DFT results

Formula & Symmetry & Theory & Result \\
\hline
monoclinic Ba$_{2}$IrCuGe$_{2}$ & P2$_{1}$, #4 & DFT-PBE & density 7.22 g/cm³; energy above competing phases -33 meV/atom; cohesive energy 4.20 eV/atom; states at Fermi level 0.25 per eV per atom \\
orthorhombic FeOsCl$_{8}$ & Immm, #71 & r2SCAN+U+rVV10 & density 3.72 g/cm³; energy above competing phases 59 meV/atom \\